Computed values

| compound | symmetry | case | functional | result |
|---|---|---|---|---|
| ordered In0.5Ga0.5BAs2 | P1, #1 | - | r2SCAN | volume 19 Å³ per atom |
| MgGa2Te4 | I-42m | (101) surface, 16.1 Å film | PBEsol | IP 5.2 eV |
| Sr2TiPtO6 | I4/m | (100) surface, 11.0 Å film | PBEsol | IP 5.5 eV |
| Mg-Rh-Al compound Mg2RhAl3 | R-3m, #166 | - | r2SCAN+rVV10 | DOS near EF (about ±0.4 eV) 0.338 states/eV per atom |